Task: estimate the DFT-PBE result for a neutral B interstitial in Co3NiSi8 in Cmmm (24-atom cell).
Answer: N(E) within ~0.4 eV of E_F 0.208 states/eV per atom

Task: estimate the DFT (LDA) result for delta-molybdenum mononitride in P63mc, no. 186.
Answer: N(E) within ~0.4 eV of E_F 0.395 states/eV per atom